{"compound": "MgZrCo", "space_group": "#63", "system": "neutral zirconium vacancy, 36-atom cell", "method": "GGA-PBEsol", "near-Fermi-level density of states (DOS, window half-width ≈ 0.4 eV) [states/eV per atom]": 0.857, "spin polarisation of the electronic states near the Fermi level [%]": -6.44, "max. atomic spin moment ms [μ_B]": 0.591}
{"compound": "Nb5W3", "space_group": "#123", "method": "r²SCAN+SOC", "near-Fermi-level density of states (DOS, window half-width ≈ 0.4 eV) [states/eV per atom]": 0.888}
{"compound": "Nb2TiMoC4", "space_group": "I-4m2", "system": "neutral Ti-on-Nb antisite (site 2 of 2), 32-atom cell", "method": "GGA-PBEsol", "near-Fermi-level density of states (DOS, window half-width ≈ 0.4 eV) [states/eV per atom]": 0.405}
{"compound": "TiAuAl", "space_group": "I4mm", "method": "r²SCAN", "near-Fermi-level density of states (DOS, window half-width ≈ 0.4 eV) [states/eV per atom]": 0.552}
{"compound": "Ti3MnRh2", "space_group": "#123", "method": "r²SCAN", "near-Fermi-level density of states (DOS, window half-width ≈ 0.4 eV) [states/eV per atom]": 0.701}
{"compound": "Ni5In3", "space_group": "#65", "method": "GGA-PBEsol", "near-Fermi-level density of states (DOS, window half-width ≈ 0.4 eV) [states/eV per atom]": 0.577}
{"compound": "Pd7Ag", "space_group": "#225", "method": "MS1", "near-Fermi-level density of states (DOS, window half-width ≈ 0.4 eV) [states/eV per atom]": 1.327}
{"compound": "CrSnO2", "space_group": "#194", "method": "vdW-DF2", "remark": "doubtful", "near-Fermi-level density of states (DOS, window half-width ≈ 0.4 eV) [states/eV per atom]": 0.165}
{"compound": "Y2Zn2In", "space_group": "P4/mbm", "system": "neutral Zn-on-In antisite, 30-atom cell", "method": "r²SCAN", "near-Fermi-level density of states (DOS, window half-width ≈ 0.4 eV) [states/eV per atom]": 0.697}
{"compound": "Fe26Ir", "space_group": "Fm-3m", "method": "GGA-PBEsol", "remark": "doubtful", "near-Fermi-level density of states (DOS, window half-width ≈ 0.4 eV) [states/eV per atom]": 1.458, "spin polarisation of the electronic states near the Fermi level [%]": -1.45, "max. atomic spin moment ms [μ_B]": 1.433}
{"compound": "PtSTe", "space_group": "#6", "system": "chlorine-on-sulfur substitution (site 3 of 4), 1 in 16", "method": "HSE06+D3(BJ)", "remark": "doubtful: it relaxed to a cell whose proportions differ from the given one's by over 8%", "near-Fermi-level density of states (DOS, window half-width ≈ 0.4 eV) [states/eV per atom]": 0.249}
{"compound": "Fe4PtPd", "space_group": "#216", "system": "gold-on-iron substitution, 25% Au", "method": "HSE", "near-Fermi-level density of states (DOS, window half-width ≈ 0.4 eV) [states/eV per atom]": 0.325, "spin polarisation of the electronic states near the Fermi level [%]": -19.44, "net magnetic moment of the simulation cell (spin only) [μ_B]": 9.954, "max. atomic spin moment ms [μ_B]": 3.304}
{"compound": "pentamolybdenum trisilicide", "space_group": "#15", "system": "magnesium-on-molybdenum substitution (15-fold site), 1 in 20", "method": "r²SCAN", "near-Fermi-level density of states (DOS, window half-width ≈ 0.4 eV) [states/eV per atom]": 0.581}
{"compound": "Ti5V2C3", "space_group": "#166", "method": "r²SCAN+D3(BJ)-ATM", "near-Fermi-level density of states (DOS, window half-width ≈ 0.4 eV) [states/eV per atom]": 0.786}
{"compound": "Ni3InSnSe2", "space_group": "#166", "system": "phosphorus-on-selenium substitution, 1 in 8", "method": "r²SCAN", "near-Fermi-level density of states (DOS, window half-width ≈ 0.4 eV) [states/eV per atom]": 0.474}
{"compound": "NaCl-type hafnium monocarbide", "system": "magnesium-on-hafnium substitution, 1 in 16", "method": "GGA-PBEsol", "near-Fermi-level density of states (DOS, window half-width ≈ 0.4 eV) [states/eV per atom]": 0.242}